Calculated properties

| compound | space group | system | theory | remark | result |
|---|---|---|---|---|---|
| Bi₄InSe₇ | P3̄m1 | +1% biaxial strain in the (0001) plane | r2SCAN+D3(BJ) | doubtful: the average over energy may be far from the value at the Fermi level itself, and can even change the other way | near-Fermi-level density of states (DOS, window half-width ≈ 0.4 eV) 0.241 states/eV per atom |
| Au₃Pt₃Mn₂ | Pmmm | - | SOGGA11 | - | E_form -0.28 eV per atom |